DFT results

DFT (PBEsol) gives Li₃In [I4/mmm] a mean density of states in a window of roughly ±0.2 eV centred on EF of 0.395 states/eV per atom, a mean Fermi speed of 8.479 10⁵ m/s, a G_VRH of 15.64 GPa, a VRH Young's modulus of 39.17 GPa, a polycrystalline Poisson's ratio ν (Hill average) of 0.252 and a longitudinal sound velocity vl (polycrystalline) of 3.858 km s⁻¹.
DFT-LDA predicts that Ag2CuAl6 [Immm] has a mean density of states in a window of roughly ±0.2 eV centred on EF of 0.299 states/eV per atom.
rev-vdW-DF2 gives WSbBi [I4/mmm] (+0.8% uniaxial strain along [001]) a mean density of states in a window of roughly ±0.2 eV centred on EF of 0.479 states/eV per atom, an E_strain of -0.002 meV/atom and a uniaxial tensile stress (negative in compression) of 0.333 GPa.
SCAN+rVV10 predicts that ScTe [P6₃/mmc] (+0.75% biaxial strain in the (10-10) plane) has a mean density of states in a window of roughly ±0.2 eV centred on EF of 0.576 states/eV per atom, an E_strain of 0.513 meV/atom and an average in-plane normal stress (+ tensile, − compressive) of 0.744 GPa.
AM05 gives Co₂Se₃ [P2₁/m] (+1% uniaxial strain along [001]) a mean density of states in a window of roughly ±0.2 eV centred on EF of 0.753 states/eV per atom.
HSE06 hybrid DFT predicts that ordered Mg₀.₆₂₅Hg₀.₃₇₅ [Cmmm] has a mean density of states in a window of roughly ±0.2 eV centred on EF of 0.298 states/eV per atom.
HLE17 gives Au₃Cu₄Si [P4/mmm] (at 9 GPa) a mean density of states in a window of roughly ±0.2 eV centred on EF of 0.246 states/eV per atom.
DFT (PBEsol) gives ordered AlTe₀.₅S₀.₅ [P4/mmm] a mean density of states in a window of roughly ±0.2 eV centred on EF of 0.348 states/eV per atom and a mean Fermi speed of 8.457 10⁵ m/s.
vdW-DF predicts that SrHgAs [P-6m2] has a mean density of states in a window of roughly ±0.2 eV centred on EF of 0.735 states/eV per atom and a mean Fermi speed of 4.382 10⁵ m/s.
HSE06 hybrid DFT gives TiNi₃ [Fm-3m] a mean density of states in a window of roughly ±0.2 eV centred on EF of 0.583 states/eV per atom and a mean Fermi speed of 3.967 10⁵ m/s.
HSEsol+SOC predicts that Ti₂PtAl₃ [R-3m] has a mean density of states in a window of roughly ±0.2 eV centred on EF of 0.520 states/eV per atom.
r2SCAN meta-GGA predicts that TiC [P6₃/mmc] (at 8 GPa) has a mean density of states in a window of roughly ±0.2 eV centred on EF of 0.233 states/eV per atom and a mean Fermi speed of 4.490 10⁵ m/s.